Calculated properties

Task: estimate the PBEsol result for the band of the bend of OH bonded to Si (the lower in wavenumber of 2 such; one mode per cell) at the reacting site after the step O-H* + SiMe3(NC4H8) → O-SiMe2(NC4H8)* + CH4 on α-cristobalite SiO₂(101) surface with 4.9 single silanol groups per nm² (1.6 nm² per periodic cell) (remark: not checked against measurements; the product may have lower forms).
Answer: IR intensity per cell with the field normal to the surface 10 km/mol